DFT results

bare Cu(111), S atom (bonded to H and C, and to Cu of the surface) of intact adsorbed PhSH, coverage 1.14 per nm² by r2SCAN ΔSCF on r2SCAN+rVV10 geometries (remark: not checked against measurements) -> core-level S 2p3/2 binding-energy shift (relative to S bonded to H and C in gaseous PhSH, after adding the adsorbate-free surface's work function) -0.57 eV, initial-state part of the S 2p3/2 shift (relative to S bonded to H and C in gaseous PhSH, after adding the adsorbate-free surface's work function) 2.06 eV, final-state (screening) part of the S 2p3/2 shift (relative to S bonded to H and C in gaseous PhSH, after adding the adsorbate-free surface's work function) -2.63 eV
pristine Ru(0001), S atom (bonded to 3 Ru of the surface) of reacted H2S (split into S (on Ru) and 2 × H (on Ru)), coverage 0.99 × 10¹⁴ cm⁻² by RPBE ΔSCF on r2SCAN+rVV10 geometries (remark: not checked against measurements; other products may be lower) -> S 2p3/2 CLS relative to S coordinated to 2 H in an isolated H2S molecule, with the pre-adsorption surface work function added -3.80 eV